First-principles data

S substituting for Al at the Σ5 (310)[001] symmetric tilt grain boundary in θ-CuAl2, solute concentration per unit boundary area: 1.1 nm⁻² by r2SCAN + Landauer transport (remark: this method missed its lab check on pure metals' clean boundaries; may include another fault beside the boundary; may not be converged) -> specific resistance added to the clean boundary's 0.185 fΩ m², specific resistance 0.687 fΩ m², mean electron reflection probability 38.9 %, Landauer conductance per area 0.5661 ×10¹⁵ S/m²
amorphous GaZnO_x (Ga/Zn = 1/5), O atom (bonded to 5 Zn; 3.83 Å from the defect) at an O vacancy holding one H (charge -1; as H on metal; the missing O was bonded to 4 Zn; nearest metals Zn at 1.6 Å, Zn at 1.8 Å, Zn at 1.8 Å, Zn at 2.5 Å and Zn at 3.4 Å) by LAK on r2SCAN geometries (remark: such values missed their lab check; a learned potential made the glass; metals trap two of the electrons, and in HSE06 such forms are almost never as stable as charge +1) -> quadrupole coupling C_Q of ¹⁷O -1.82 MHz